First-principles data

Ag-on-Mo substitutional defect at a C11b MoSi<sub>2</sub> (112)/[1-10] symmetric tilt boundary, solute coverage 1.22 atoms/nm² by r2SCAN meta-GGA (remark: not checked against measurements) → segregation energy from the same sort of site in bulk MoSi2 (negative if bound) (most stable site) -0.90 eV